| compound | case | theory | remark | result |
|---|---|---|---|---|
| transition state (TS) of HfI₄(g) + HOSiH₂OSiH₂OH(g) → Hf(OSiH₂OSiH₂OH)I₃(g) + HI(g) | singlet path, step 2 of 2; path: proton relay through the neighboring OH; second reactant: a molecular model of a pair of neighbouring silanols; surface modeled: silica | ωB97X-D3(BJ) | - | Hf–O separation for the bond created by the reaction 1.91 Å; Mayer bond order of the new Hf–O bond made by the reaction 1.07; H–I separation for the bond created by the reaction 1.77 Å; Mayer bond order of the new H–I bond made by the reaction 0.71; H–O separation for the bond created by the reaction 0.98 Å; Mayer bond order of the new H–O bond made by the reaction 0.88 |
| gaseous Hf(OiPr)3⁺ | singlet, cation of: triisopropoxohafnium | ωB97X-D3(BJ) | - | r(Hf-O) (center to ligand) 1.873 Å; ∠O–Hf–O 112 ° |
| reactant complex of the gas-phase reaction Hf(N(CH3)2)3Cp + HOSiH2OSiH2OH → Hf(OSiH2OSiH2OH)(N(CH3)2)3 + CpH | singlet; path: proton relay through the neighboring OH; second reactant: a molecular model of a pair of neighbouring silanols; surface modeled: silica | ωB97X-D3(BJ) | - | Hf–O separation for the bond created by the reaction 2.25 Å; Mayer bond order of the new Hf–O bond made by the reaction 0.36; H–C separation for the bond created by the reaction 4.53 Å; Mayer bond order of the new H–C bond made by the reaction 0.00; H–O separation for the bond created by the reaction 1.92 Å; Mayer bond order of the new H–O bond made by the reaction 0.09 |
| first intermediate in the aqueous cleavage of the Hf-O bond of Hf(OH)3-OSi(OH)3 (a cluster model of a silicate of Hf) by HF with H3O⁺ | 3 further explicit waters, etchant at 1 mol/L, its parts already together, a path on which the metal first binds the new group; at this point: with the bond whole and a new group other than water on the metal | B3LYP-D4/C-PCM | - | distance between the central Hf and the leaving O 2.000 Å; internuclear separation R(Hf–F) of the new bond 1.983 Å; ∠(new bond, bond to LG) 96 ° |
| third transition state in the aqueous cleavage of the Hf-O bond of Hf(OH)2F-OHf(OH)3 (a cluster model of HfO2) by H2O2 (keeping its O-O bond) | 3 further explicit waters, etchant at 1 mol/L, a path on which the metal first binds the new group; at this point: 2 H transfers | B3LYP-D4/C-PCM | - | distance between the central Hf and the leaving O 2.324 Å; magnitude of the unstable-mode frequency 767 cm-1 |
| the gas-phase reaction HfCpCl3 + HOSiH2OSiH2OH → Hf(OSiH2OSiH2OH)CpCl2 + HCl | second reactant: a molecular model of a pair of neighbouring silanols; surface modeled: silica | ωB97X-D3(BJ) | - | new Hf–O bond length in the first product 1.93 Å; MBO of the newly formed Hf–O bond in product 1 1.03; new H–O bond length in the first product 0.97 Å; MBO of the newly formed H–O bond in product 1 0.90; Hirshfeld partial charge on the Hf atom of the first product 0.64 e; distance between the newly bonded H and Cl atoms in the second product 1.28 Å |
| the gas-phase reaction Hf(MeCp)2(CH3)2 + HOSiH2OSiH2OH → Hf(OSiH2OSiH2OH)(MeCp)(CH3)2 + MeCpH | second reactant: a molecular model of a pair of neighbouring silanols; surface modeled: silica; MeCpH: 1-methylcyclopentadiene | ωB97X-D3(BJ) | the new group bends back onto the metal, which a surface may not allow | new Hf–O bond length in the first product 2.00 Å; MBO of the newly formed Hf–O bond in product 1 0.87; Hirshfeld partial charge on the Hf atom of the first product 0.64 e |
| first intermediate in the aqueous cleavage of the Hf-O bond of Hf(OH)3-OTi(OH)3 (a cluster model of doped or mixed HfO2) by HF | 3 further explicit waters, etchant at 1 mol/L, a path on which the metal first binds the new group; at this point: with the bond whole and a new group other than water on the metal | B3LYP-D4/C-PCM | - | distance between the central Hf and the leaving O 2.088 Å; internuclear separation R(Hf–F) of the new bond 1.992 Å; ∠(new bond, bond to LG) 96 ° |
| TS2 (Hf(OH)₃-OHf(OH)₃ + H₂SO₄, Hf–O cleavage, HfO₂ cluster model, aq.) | 3 further explicit waters, etchant at 1 mol/L, its parts already together, a path on which the metal first binds the new group; at this point: H transfer | B3LYP-D4/C-PCM | - | distance between the central Hf and the leaving O 2.289 Å; magnitude of the unstable-mode frequency 694 cm-1 |
| the gas-phase reaction HfCp2Cl2 + C6H5OH → Hf(OC6H5)CpCl2 + CpH | second reactant: a molecular model of a phenolic hydroxyl; surface modeled: an oxidised carbon mask, or a resist | ωB97X-D3(BJ) | - | new Hf–O bond length in the first product 1.93 Å; MBO of the newly formed Hf–O bond in product 1 1.05; Hirshfeld partial charge on the Hf atom of the first product 0.62 e; distance between the newly bonded H and C atoms in the second product 1.11 Å; Mayer bond order (MBO) of the newly formed H–C bond in the second product 0.92 |
| reactant complex of the gas-phase reaction Hf(CH3O)3Cp + SiF(OH)(OSiH3)2 → Hf(OSiF(OSiH3)2)(CH3O)2Cp + CH3OH | singlet; second reactant: a molecular model of a silanol beside a fluoride; surface modeled: silica | ωB97X-D3(BJ) | - | Hf–O distance (bond broken in the reaction) 2.02 Å; Hf-O MBO (bond broken on reaction) 0.83; H–O distance (bond broken in the reaction) 0.98 Å; H-O MBO (bond broken on reaction) 0.83; Hf–O separation for the bond created by the reaction 2.37 Å; Mayer bond order of the new Hf–O bond made by the reaction 0.35 |
| second transition state in the aqueous cleavage of the Hf-O bond of Hf(OH)3-OAl(OH)2(H2O) (a cluster model of doped or mixed HfO2) by F⁻ | 3 further explicit waters, etchant at 1 mol/L, a path on which the metal first binds the new group; at this point: Hf-O breaks | B3LYP-D4/C-PCM | - | distance between the central Hf and the leaving O 3.270 Å; magnitude of the unstable-mode frequency 92 cm-1 |
| first transition state in the aqueous cleavage of the Hf-O bond of Hf(OH)3-OZr(OH)3 (a cluster model of doped or mixed HfO2) by H2O2 (keeping its O-O bond) | 3 further explicit waters, etchant at 1 mol/L, a path on which the metal first binds the new group; at this point: Hf-O forms | B3LYP-D4/C-PCM | - | distance between the central Hf and the leaving O 2.218 Å; magnitude of the unstable-mode frequency 57 cm-1; internuclear distance of the nascent Hf–O bond 3.331 Å; angle between the forming bond and the leaving-group bond 89 ° |
| product complex of the gas-phase reaction Hf(CH3O)3Cp + HOSiH2OSiH2OH → Hf(OSiH2OSiH2OH)(CH3O)2Cp + CH3OH | singlet; second reactant: a molecular model of a pair of neighbouring silanols; surface modeled: silica | ωB97X-D3(BJ) | - | Hf–O distance (bond broken in the reaction) 2.38 Å; Hf-O MBO (bond broken on reaction) 0.31; H–O distance (bond broken in the reaction) 2.16 Å; H-O MBO (bond broken on reaction) 0.00; Hf–O separation for the bond created by the reaction 2.06 Å; Mayer bond order of the new Hf–O bond made by the reaction 0.72 |
| the fourth intermediate in the aqueous cleavage of the Hf-O bond of Hf(OH)3-OHf(OH)3 (a cluster model of HfO2) by H2O2 (keeping its O-O bond) | 3 further explicit waters, etchant at 1 mol/L, a path on which the metal first binds the new group; at this point: with the bond whole and a new group other than water on the metal | B3LYP-D4/C-PCM | - | distance between the central Hf and the leaving O 2.524 Å |
| the second transition state in the aqueous cleavage of the Hf-O bond of Hf(OH)3-OSi(OH)3 (a cluster model of a silicate of Hf) by HF with H3O⁺ | 3 further explicit waters, etchant at 1 mol/L, its parts already together, a path on which the metal first binds the new group; at this point: H transfer | B3LYP-D4/C-PCM | - | distance between the central Hf and the leaving O 2.210 Å; magnitude of the unstable-mode frequency 539 cm-1 |
| transition state of the gas-phase reaction Hf(CH3O)3Cp + SiF(OH)(OSiH3)2 → Hf(OSiF(OSiH3)2)(CH3O)2Cp + CH3OH | singlet path; second reactant: a molecular model of a silanol beside a fluoride; surface modeled: silica | ωB97X-D3(BJ) | - | interatomic distance R(Hf-O) of the cleaving bond 2.13 Å; Hf–O Mayer BO (bond being broken) 0.65; interatomic distance R(H-O) of the cleaving bond 1.14 Å; H–O Mayer BO (bond being broken) 0.52; distance between the Hf and O atoms of the bond being made 2.26 Å; Hf–O Mayer bond order (forming bond) 0.47 |
| third transition state in the aqueous cleavage of the Hf-O bond of HfF3-OSi(OH)3 (a cluster model of a silicate of Hf) by H2O2 (keeping its O-O bond) | 3 further explicit waters, etchant at 1 mol/L, a path on which the metal first binds the new group; at this point: Hf-O breaks | B3LYP-D4/C-PCM | - | distance between the central Hf and the leaving O 3.254 Å; magnitude of the unstable-mode frequency 48 cm-1 |
| transition state of the gas-phase reaction Hf(CH3O)3Cp + Si(OH)(NH2)3 → Hf(OSi(NH2)3)(CH3O)2Cp + CH3OH | singlet path; second reactant: a molecular model of a silanol on nitride; surface modeled: silicon nitride | ωB97X-D3(BJ) | - | interatomic distance R(Hf-O) of the cleaving bond 2.18 Å; Hf–O Mayer BO (bond being broken) 0.58; interatomic distance R(H-O) of the cleaving bond 1.15 Å; H–O Mayer BO (bond being broken) 0.51; distance between the Hf and O atoms of the bond being made 2.20 Å; Hf–O Mayer bond order (forming bond) 0.52 |
| gas-phase reaction Hf(CH3O)3Cp + SiF(OH)(OSiH3)2 → Hf(OSiF(OSiH3)2)(CH3O)2Cp + CH3OH | second reactant: a molecular model of a silanol beside a fluoride; surface modeled: silica | ωB97X-D3(BJ) | - | new Hf–O bond length in the first product 2.00 Å; MBO of the newly formed Hf–O bond in product 1 0.84; Hirshfeld partial charge on the Hf atom of the first product 0.75 e; distance between the newly bonded H and O atoms in the second product 0.96 Å; Mayer bond order (MBO) of the newly formed H–O bond in the second product 0.98 |